Q: What does r2SCAN+rVV10 give for Fe(110) bonded to ZnO(10−10) (wurtzite structure)?
A: The interfacial spacing d is 1.72 Å.